Computed values

We ran DFT (LDA) on tetragonal Ge2 Se3 Sn1 (P4/mmm) and found that its ΔH_f is -0.32 eV per atom.
As measured, unstrained ZnTe (F-43m) has a band gap of 2.26 eV (bulk). We ran HSE06@PBE on zinc telluride (ZnTe) (under biaxial strain of +3% in the (001) plane) and found that its computed E_gap is 1.93 eV.